Computed values

PbZrSr2O6 (space group Amm2); GGA-PBE; theoretical band gap 0.68 eV